First-principles data

Within r2SCAN, Fe3Pd13 intermetallic (Amm2) is found to have a DOS within ~0.4 eV of E_F of 0.728 states/eV per atom, an electron spin polarization in an energy window around E_F of -47.88 % and a highest spin magnetic moment among all atomic sites of 3.580 μB.
Within r2SCAN, Ca5Au2Sn (Fmmm) is found to have a DOS within ~0.4 eV of E_F of 0.594 states/eV per atom.
Co7Pt intermetallic (Fm-3m) was studied in SCAN, where its DOS within ~0.4 eV of E_F equals 0.718 states/eV per atom, its electron spin polarization in an energy window around E_F equals -62.07 % and its highest spin magnetic moment among all atomic sites equals 1.940 μB.
Fe(Rh) in RhPt3 intermetallic (I4/mmm) (1 out of 8) was studied in PBEsol, where its DOS within ~0.4 eV of E_F equals 1.480 states/eV per atom, its electron spin polarization in an energy window around E_F equals 2.21 %, its total spin moment m_s of the cell equals 5.21 μB and its highest spin magnetic moment among all atomic sites equals 3.205 μB.
SnGe4 (C2/m) was studied in r2SCAN (remark: doubtful), where its DOS within ~0.4 eV of E_F equals 0.109 states/eV per atom.
Within HSE12s, neutral Vac(Au) (7-fold site) in BaCa2Au2 intermetallic (Cmc21) (periodic cell with 30 atoms) is found to have a DOS within ~0.4 eV of E_F of 0.625 states/eV per atom.
Within BEEF-vdW, Sb(Cu) in barium copper oxide (Ba2CuO3) (Immm) (1 out of 5) (remark: doubtful: the average over energy may be far from the value at the Fermi level itself, and can even change the other way) is found to have a DOS within ~0.4 eV of E_F of 0.123 states/eV per atom.
Within PBEsol, neutral Vac(Ni) in NbFeNiGa intermetallic (I-4m2) (periodic cell with 32 atoms) is found to have a DOS within ~0.4 eV of E_F of 0.677 states/eV per atom.